r2SCAN meta-GGA gives tetragonal Pd5Cd3 (#139) an electrical resistivity of a square nanowire 8 nm wide at 300 K (r2SCAN, with any SOC correction) of 33.5 μΩ·cm, a Drude relaxation time at 300 K of 44.6 fs, a phonon-limited resistivity at 77 K from the Ziman formula (r2SCAN, including any spin-orbit correction) of 1.28 μΩ·cm, a r2SCAN plasma frequency of 4.04 eV, a phonon-limited TCR at 300 K (r2SCAN, including any SOC correction) of 0.349 % per K and a resistivity anisotropy ρ_max/ρ_min (r2SCAN, with any spin-orbit correction) of 1.04.
r2SCAN meta-GGA predicts that rhombohedral ZrNb3C4 (#166) has an electrical resistivity of a square nanowire 8 nm wide at 300 K (r2SCAN, with any SOC correction) of 49.1 μΩ·cm, a Drude relaxation time at 300 K (r2SCAN, with any spin-orbit correction) of 4.5 fs, a phonon-limited resistivity at 77 K from the Ziman formula (r2SCAN, including any spin-orbit correction) of 4.16 μΩ·cm, a r²SCAN intraband plasma frequency with spin-orbit coupling correction, if any of 5.60 eV, a phonon-limited (1/ρ)(dρ/dT) at T = 300 K of 0.414 % per K and a resistivity anisotropy ρ_max/ρ_min (r2SCAN, with any spin-orbit correction) of 1.02.
r2SCAN meta-GGA predicts that tetragonal Ti2Ni2In (#136) has an electrical resistivity of a square nanowire 8 nm wide at 300 K (r2SCAN, with any SOC correction) of 39.8 μΩ·cm, a Drude relaxation time at 300 K (r2SCAN, with any spin-orbit correction) of 8.5 fs, a phonon-limited resistivity at 77 K from the Ziman formula (r2SCAN, including any spin-orbit correction) of 9.52 μΩ·cm, a r²SCAN intraband plasma frequency with spin-orbit coupling correction, if any of 3.08 eV, a phonon-limited TCR at 300 K (r2SCAN, including any SOC correction) of 0.363 % per K and a resistivity anisotropy ρ_max/ρ_min (r2SCAN, with any spin-orbit correction) of 2.94.
r2SCAN meta-GGA predicts that Zr2TcIn (P4/mmm) has an electrical resistivity of a square nanowire 8 nm wide at 300 K (r2SCAN, with any SOC correction) of 64.2 μΩ·cm, a Drude relaxation time at 300 K (r2SCAN, with any spin-orbit correction) of 23.1 fs, a phonon-limited resistivity at 77 K from the Ziman formula (r2SCAN, including any spin-orbit correction) of 5.02 μΩ·cm, a r²SCAN intraband plasma frequency with spin-orbit coupling correction, if any of 2.58 eV, a phonon-limited TCR at 300 K (r2SCAN, including any SOC correction) of 0.361 % per K and a maximum-to-minimum directional resistivity ratio of 1.11.
r2SCAN meta-GGA predicts that tetragonal Sc4GeSe3 (#139) has an electrical resistivity of a square nanowire 8 nm wide at 300 K (r2SCAN, with any SOC correction) of 34.5 μΩ·cm, a Drude relaxation time at 300 K (r2SCAN, with any spin-orbit correction) of 11.4 fs, a phonon-limited resistivity at 77 K from the Ziman formula (r2SCAN, including any spin-orbit correction) of 3.08 μΩ·cm, a r²SCAN intraband plasma frequency with spin-orbit coupling correction, if any of 4.22 eV, a phonon-limited TCR at 300 K (r2SCAN, including any SOC correction) of 0.372 % per K and a resistivity anisotropy ρ_max/ρ_min (r2SCAN, with any spin-orbit correction) of 1.33.
r2SCAN meta-GGA gives rock-salt lanthanum monoxide (#225) an electrical resistivity of a square nanowire 8 nm wide at 300 K (r2SCAN, with any SOC correction) of 41.0 μΩ·cm, a Drude relaxation time at 300 K of 3.41 fs, a phonon-limited resistivity at 77 K from the Ziman formula (r2SCAN, including any spin-orbit correction) of 5.30 μΩ·cm, a r2SCAN plasma frequency of 6.67 eV, a phonon-limited TCR at 300 K (r2SCAN, including any SOC correction) of 0.365 % per K and a resistivity anisotropy ρ_max/ρ_min (r2SCAN, with any spin-orbit correction) of 1.00.
r2SCAN meta-GGA predicts that Mn5Si3-type pentatitanium trisilicide has an electrical resistivity of a square nanowire 8 nm wide at 300 K (r2SCAN, with any SOC correction) of 38.5 μΩ·cm, a Drude relaxation time at 300 K (r2SCAN, with any spin-orbit correction) of 16.2 fs, a phonon-limited resistivity at 77 K from the Ziman formula (r2SCAN, including any spin-orbit correction) of 4.91 μΩ·cm, a r²SCAN intraband plasma frequency with spin-orbit coupling correction, if any of 2.56 eV, a phonon-limited (1/ρ)(dρ/dT) at T = 300 K of 0.392 % per K and a resistivity anisotropy ρ_max/ρ_min (r2SCAN, with any spin-orbit correction) of 2.08.
r2SCAN meta-GGA gives SmPdGa (Pnma) an electrical resistivity of a square nanowire 8 nm wide at 300 K (r2SCAN, with any SOC correction) of 64.6 μΩ·cm, a Drude relaxation time at 300 K (r2SCAN, with any spin-orbit correction) of 6.7 fs, a phonon-limited resistivity at 77 K from the Ziman formula (r2SCAN, including any spin-orbit correction) of 12.80 μΩ·cm, a r²SCAN intraband plasma frequency with spin-orbit coupling correction, if any of 3.45 eV, a phonon-limited TCR at 300 K (r2SCAN, including any SOC correction) of 0.344 % per K and a resistivity anisotropy ρ_max/ρ_min (r2SCAN, with any spin-orbit correction) of 1.77.
r2SCAN meta-GGA gives orthorhombic Nd3AlGe3 (#44) an electrical resistivity of a square nanowire 8 nm wide at 300 K (r2SCAN, with any SOC correction) of 46.2 μΩ·cm, a Drude relaxation time at 300 K (r2SCAN, with any spin-orbit correction) of 10.8 fs, a phonon-limited electrical resistivity at 77 K from the Ziman formula of 10.46 μΩ·cm, a r²SCAN intraband plasma frequency with spin-orbit coupling correction, if any of 2.79 eV, a phonon-limited TCR at 300 K (r2SCAN, including any SOC correction) of 0.354 % per K and a resistivity anisotropy ρ_max/ρ_min (r2SCAN, with any spin-orbit correction) of 2.66.
r2SCAN meta-GGA gives hexagonal Pd7B3 (#186) an electrical resistivity of a square nanowire 8 nm wide at 300 K (r2SCAN, with any SOC correction) of 33.8 μΩ·cm, a Drude relaxation time at 300 K (r2SCAN, with any spin-orbit correction) of 11.7 fs, a phonon-limited resistivity at 77 K from the Ziman formula (r2SCAN, including any spin-orbit correction) of 5.79 μΩ·cm, a r²SCAN intraband plasma frequency with spin-orbit coupling correction, if any of 3.34 eV, a phonon-limited TCR at 300 K (r2SCAN, including any SOC correction) of 0.383 % per K and a resistivity anisotropy ρ_max/ρ_min (r2SCAN, with any spin-orbit correction) of 2.81.
r2SCAN meta-GGA gives orthorhombic ScRuP (#62) (spin-orbit: if heavy) an electrical resistivity of a square nanowire 8 nm wide at 300 K (r2SCAN, with any SOC correction) of 70.3 μΩ·cm.
r2SCAN meta-GGA predicts that Ti3AlC2 (P63/mmc) has an electrical resistivity of a square nanowire 8 nm wide at 300 K (r2SCAN, with any SOC correction) of 23.9 μΩ·cm, a Drude relaxation time at 300 K (r2SCAN, with any spin-orbit correction) of 26.6 fs, a phonon-limited resistivity at 77 K from the Ziman formula (r2SCAN, including any spin-orbit correction) of 1.03 μΩ·cm, a r²SCAN intraband plasma frequency with spin-orbit coupling correction, if any of 3.30 eV, a phonon-limited TCR at 300 K (r2SCAN, including any SOC correction) of 0.457 % per K and a resistivity anisotropy ρ_max/ρ_min (r2SCAN, with any spin-orbit correction) of 5.21.
r2SCAN meta-GGA predicts that triclinic Li4Pd3Cu2 (#2) has an electrical resistivity of a square nanowire 8 nm wide at 300 K (r2SCAN, with any SOC correction) of 23.0 μΩ·cm, a Drude relaxation time at 300 K of 26.6 fs, a phonon-limited resistivity at 77 K from the Ziman formula (r2SCAN, including any spin-orbit correction) of 1.21 μΩ·cm, a r2SCAN plasma frequency of 4.88 eV, a phonon-limited TCR at 300 K (r2SCAN, including any SOC correction) of 0.376 % per K and a resistivity anisotropy ρ_max/ρ_min (r2SCAN, with any spin-orbit correction) of 1.57.
r2SCAN meta-GGA gives rhombohedral Zr4BN3 (#166) (spin-orbit: if heavy) an electrical resistivity of a square nanowire 8 nm wide at 300 K (r2SCAN, with any SOC correction) of 47.7 μΩ·cm.
r2SCAN meta-GGA predicts that NbSi (Cmcm) has an electrical resistivity of a square nanowire 8 nm wide at 300 K (r2SCAN, with any SOC correction) of 32.6 μΩ·cm, a Drude relaxation time at 300 K (r2SCAN, with any spin-orbit correction) of 5.1 fs, a phonon-limited resistivity at 77 K from the Ziman formula (r2SCAN, including any spin-orbit correction) of 5.65 μΩ·cm, a r²SCAN intraband plasma frequency with spin-orbit coupling correction, if any of 5.52 eV, a phonon-limited TCR at 300 K (r2SCAN, including any SOC correction) of 0.361 % per K and a maximum-to-minimum directional resistivity ratio of 1.70.
r2SCAN meta-GGA gives Zr8C3O2 (C2/m) an electrical resistivity of a square nanowire 8 nm wide at 300 K (r2SCAN, with any SOC correction) of 76.0 μΩ·cm, a Drude relaxation time at 300 K (r2SCAN, with any spin-orbit correction) of 8.8 fs, a phonon-limited resistivity at 77 K from the Ziman formula (r2SCAN, including any spin-orbit correction) of 10.75 μΩ·cm, a r²SCAN intraband plasma frequency with spin-orbit coupling correction, if any of 2.48 eV, a phonon-limited TCR at 300 K (r2SCAN, including any SOC correction) of 0.399 % per K and a resistivity anisotropy ρ_max/ρ_min (r2SCAN, with any spin-orbit correction) of 2.39.
r2SCAN meta-GGA predicts that orthorhombic Y2Cu2Ge3 (#63) (spin-orbit: if heavy) has an electrical resistivity of a square nanowire 8 nm wide at 300 K (r2SCAN, with any SOC correction) of 64.7 μΩ·cm.
r2SCAN meta-GGA predicts that cubic Sr3Rh4Si4 (#217) has an electrical resistivity of a square nanowire 8 nm wide at 300 K (r2SCAN, with any SOC correction) of 113.8 μΩ·cm, a Drude relaxation time at 300 K (r2SCAN, with any spin-orbit correction) of 12.9 fs, a phonon-limited resistivity at 77 K from the Ziman formula (r2SCAN, including any spin-orbit correction) of 10.94 μΩ·cm, a r2SCAN plasma frequency of 2.15 eV, a phonon-limited TCR at 300 K (r2SCAN, including any SOC correction) of 0.383 % per K and a resistivity anisotropy ρ_max/ρ_min (r2SCAN, with any spin-orbit correction) of 1.00.
r2SCAN meta-GGA gives ScGe (Cmcm) an electrical resistivity of a square nanowire 8 nm wide at 300 K (r2SCAN, with any SOC correction) of 16.9 μΩ·cm, a Drude relaxation time at 300 K (r2SCAN, with any spin-orbit correction) of 14.2 fs, a phonon-limited resistivity at 77 K from the Ziman formula (r2SCAN, including any spin-orbit correction) of 2.67 μΩ·cm, a r²SCAN intraband plasma frequency with spin-orbit coupling correction, if any of 3.98 eV, a phonon-limited TCR at 300 K (r2SCAN, including any SOC correction) of 0.377 % per K and a maximum-to-minimum directional resistivity ratio of 5.73.
r2SCAN meta-GGA predicts that tetragonal Nb5Si3 (pentaniobium trisilicide) (#140) has an electrical resistivity of a square nanowire 8 nm wide at 300 K (r2SCAN, with any SOC correction) of 70.3 μΩ·cm, a Drude relaxation time at 300 K of 10.09 fs, a phonon-limited resistivity at 77 K from the Ziman formula (r2SCAN, including any spin-orbit correction) of 6.33 μΩ·cm, a r2SCAN plasma frequency of 3.02 eV, a phonon-limited TCR at 300 K (r2SCAN, including any SOC correction) of 0.382 % per K and a resistivity anisotropy ρ_max/ρ_min (r2SCAN, with any spin-orbit correction) of 1.19.
r2SCAN meta-GGA predicts that hexagonal InTi3N2 (#194) (spin-orbit: if heavy) has an electrical resistivity of a square nanowire 8 nm wide at 300 K (r2SCAN, with any SOC correction) of 95.9 μΩ·cm and a density × phonon-limited electrical resistivity at 300 K of 482.0 μΩ cm g/cm³.
r2SCAN meta-GGA predicts that Ba4Ga3Si (Amm2) (spin-orbit: if heavy) has an electrical resistivity of a square nanowire 8 nm wide at 300 K (r2SCAN, with any SOC correction) of 267.9 μΩ·cm.
r2SCAN meta-GGA gives A15 V3As (Pm-3n) an electrical resistivity of a square nanowire 8 nm wide at 300 K (r2SCAN, with any SOC correction) of 99.9 μΩ·cm, a Drude relaxation time at 300 K of 12.61 fs, a phonon-limited resistivity at 77 K from the Ziman formula (r2SCAN, including any spin-orbit correction) of 5.45 μΩ·cm, a r2SCAN plasma frequency of 2.27 eV, a phonon-limited TCR at 300 K (r2SCAN, including any SOC correction) of 0.409 % per K and a resistivity anisotropy ρ_max/ρ_min (r2SCAN, with any spin-orbit correction) of 1.00.
r2SCAN meta-GGA gives cubic Ti3CuAl2N (#227) an electrical resistivity of a square nanowire 8 nm wide at 300 K (r2SCAN, with any SOC correction) of 218.1 μΩ·cm, a Drude relaxation time at 300 K of 10.8 fs, a phonon-limited resistivity at 77 K from the Ziman formula (r2SCAN, including any spin-orbit correction) of 13.03 μΩ·cm, a r2SCAN plasma frequency of 1.63 eV, a phonon-limited TCR at 300 K (r2SCAN, including any SOC correction) of 0.423 % per K and a resistivity anisotropy ρ_max/ρ_min (r2SCAN, with any spin-orbit correction) of 1.00.
r2SCAN meta-GGA gives BaPd2Zn2 (I4/mmm) (spin-orbit: if heavy) an electrical resistivity of a square nanowire 8 nm wide at 300 K (r2SCAN, with any SOC correction) of 22.0 μΩ·cm.
r2SCAN meta-GGA predicts that tetragonal V3B2 (#127) has an electrical resistivity of a square nanowire 8 nm wide at 300 K (r2SCAN, with any SOC correction) of 19.9 μΩ·cm, a Drude relaxation time at 300 K of 30.4 fs, a phonon-limited resistivity at 77 K from the Ziman formula (r2SCAN, including any spin-orbit correction) of 0.33 μΩ·cm, a r2SCAN plasma frequency of 4.08 eV, a phonon-limited TCR at 300 K (r2SCAN, including any SOC correction) of 0.484 % per K and a resistivity anisotropy ρ_max/ρ_min (r2SCAN, with any spin-orbit correction) of 1.74.
r2SCAN meta-GGA gives Sc5Ge3 (P63/mcm) an electrical resistivity of a square nanowire 8 nm wide at 300 K (r2SCAN, with any SOC correction) of 111.2 μΩ·cm, a Drude relaxation time at 300 K of 19.4 fs, a phonon-limited resistivity at 77 K from the Ziman formula (r2SCAN, including any spin-orbit correction) of 11.21 μΩ·cm, a r2SCAN plasma frequency of 1.71 eV, a phonon-limited TCR at 300 K (r2SCAN, including any SOC correction) of 0.376 % per K and a resistivity anisotropy ρ_max/ρ_min (r2SCAN, with any spin-orbit correction) of 1.03.
r2SCAN meta-GGA gives L12 ScRh3 an electrical resistivity of a square nanowire 8 nm wide at 300 K (r2SCAN, with any SOC correction) of 24.8 μΩ·cm, a Drude relaxation time at 300 K of 9.7 fs, a phonon-limited resistivity at 77 K from the Ziman formula (r2SCAN, including any spin-orbit correction) of 2.12 μΩ·cm, a r2SCAN plasma frequency of 5.99 eV, a phonon-limited TCR at 300 K (r2SCAN, including any SOC correction) of 0.362 % per K and a resistivity anisotropy ρ_max/ρ_min (r2SCAN, with any spin-orbit correction) of 1.00.
r2SCAN meta-GGA predicts that tetragonal KNa8Ag4 (#139) has an electrical resistivity of a square nanowire 8 nm wide at 300 K (r2SCAN, with any SOC correction) of 12.4 μΩ·cm, a Drude relaxation time at 300 K (r2SCAN, with any spin-orbit correction) of 22.7 fs, a phonon-limited electrical resistivity at 77 K from the Ziman formula of 1.94 μΩ·cm, a r²SCAN intraband plasma frequency with spin-orbit coupling correction, if any of 4.94 eV, a phonon-limited TCR at 300 K (r2SCAN, including any SOC correction) of 0.342 % per K and a resistivity anisotropy ρ_max/ρ_min (r2SCAN, with any spin-orbit correction) of 3.43.
r2SCAN meta-GGA gives antiperovskite Ni3InN an electrical resistivity of a square nanowire 8 nm wide at 300 K (r2SCAN, with any SOC correction) of 45.4 μΩ·cm, a Drude relaxation time at 300 K (r2SCAN, with any spin-orbit correction) of 20.8 fs, a phonon-limited resistivity at 77 K from the Ziman formula (r2SCAN, including any spin-orbit correction) of 3.89 μΩ·cm, a r²SCAN intraband plasma frequency with spin-orbit coupling correction, if any of 3.03 eV, a phonon-limited TCR at 300 K (r2SCAN, including any SOC correction) of 0.372 % per K and a resistivity anisotropy ρ_max/ρ_min (r2SCAN, with any spin-orbit correction) of 1.00.
r2SCAN meta-GGA predicts that orthorhombic TiMoN2 (#59) has an electrical resistivity of a square nanowire 8 nm wide at 300 K (r2SCAN, with any SOC correction) of 60.4 μΩ·cm, a Drude relaxation time at 300 K (r2SCAN, with any spin-orbit correction) of 34.5 fs, a phonon-limited resistivity at 77 K from the Ziman formula (r2SCAN, including any spin-orbit correction) of 1.58 μΩ·cm, a r²SCAN intraband plasma frequency with spin-orbit coupling correction, if any of 2.30 eV, a phonon-limited TCR at 300 K (r2SCAN, including any SOC correction) of 0.474 % per K and a resistivity anisotropy ρ_max/ρ_min (r2SCAN, with any spin-orbit correction) of 1.33.
r2SCAN meta-GGA gives tetragonal ScCuIn2 (#139) an electrical resistivity of a square nanowire 8 nm wide at 300 K (r2SCAN, with any SOC correction) of 29.6 μΩ·cm, a Drude relaxation time at 300 K (r2SCAN, with any spin-orbit correction) of 16.1 fs, a phonon-limited resistivity at 77 K from the Ziman formula (r2SCAN, including any spin-orbit correction) of 2.56 μΩ·cm, a r²SCAN intraband plasma frequency with spin-orbit coupling correction, if any of 4.65 eV, a phonon-limited (1/ρ)(dρ/dT) at T = 300 K of 0.353 % per K and a resistivity anisotropy ρ_max/ρ_min (r2SCAN, with any spin-orbit correction) of 2.25.